First-principles data

| formula | symmetry | system | theory | result | expt. |
|---|---|---|---|---|---|
| potassium hexafluoroaluminate | Fm-3m | - | r²SCAN+rVV10 | density 2.80 g/cm³; energy above competing phases 22 meV/atom; cohesive energy 4.64 eV/atom | - |
| HgAs2O6 | P-31m | - | r2SCAN meta-GGA | density 7.16 g/cm³; energy above competing phases -55 meV/atom; cohesive energy 3.72 eV/atom | - |
| Li24Mn3GeCl32 | I4/mmm | - | r²SCAN+U | density 2.33 g/cm³; energy above competing phases 11 meV/atom | - |
| MgCdGe2P4 | I-4 | - | r²SCAN+rVV10 | density 3.83 g/cm³; energy above competing phases 5 meV/atom; cohesive energy 3.46 eV/atom | - |
| LiMg8Ge4 | Pm-3m | - | r²SCAN+rVV10 | density 3.09 g/cm³; energy above competing phases 60 meV/atom; cohesive energy 2.77 eV/atom; states at Fermi level 0.22 per eV per atom | - |
| Y16Si12S | P1 | no spin | r2SCAN meta-GGA | density 4.28 g/cm³; cohesive energy 5.14 eV/atom; states at Fermi level 0.519 per eV per atom | - |
| SrEr2O4 | Pnma | - | r2SCAN meta-GGA | density 8.13 g/cm³; energy above competing phases -17 meV/atom | - |
| Y3AgS | Pnma | - | r2SCAN meta-GGA | density 5.24 g/cm³; energy above competing phases 20 meV/atom; cohesive energy 4.67 eV/atom; states at Fermi level 0.50 per eV per atom | - |
| CaNiIn4 | Pmma | - | r2SCAN meta-GGA | density 6.87 g/cm³; energy above competing phases 59 meV/atom; cohesive energy 3.05 eV/atom; states at Fermi level 0.37 per eV per atom | - |
| La3Bi2S | P-3m1 | - | r2SCAN meta-GGA | density 7.30 g/cm³; energy above competing phases 57 meV/atom; cohesive energy 4.85 eV/atom; states at Fermi level 0.38 per eV per atom | - |
| Rb2GeS3 | C2/m | - | r2SCAN meta-GGA | density 3.03 g/cm³; energy above competing phases -29 meV/atom; cohesive energy 3.49 eV/atom | - |
| Dy4HgSe2 | I4/mmm | - | r²SCAN+rVV10 | density 9.29 g/cm³; energy above competing phases 105 meV/atom; states at Fermi level 0.56 per eV per atom | - |
| Rb3LiNb4(PO4)8 | P1 | - | HSE06 hybrid DFT | density 2.92 g/cm³; energy above competing phases 9 meV/atom | - |
| lanthanum calcium oxyborate | Cm | - | r2SCAN meta-GGA | density 3.52 g/cm³; energy above competing phases 1 meV/atom; cohesive energy 6.49 eV/atom | - |
| magnesium dodecaboride | Fm-3m | - | r2SCAN meta-GGA | density 2.50 g/cm³; energy above competing phases 90 meV/atom; cohesive energy 5.86 eV/atom | MgB12 (phase not stated): density = 2.44 g/cm³ (pycnometry) |
| Fe5Ir7 | Cmmm | - | r2SCAN meta-GGA | density 16.78 g/cm³; energy above competing phases 112 meV/atom; cohesive energy 6.16 eV/atom; states at Fermi level 0.71 per eV per atom | - |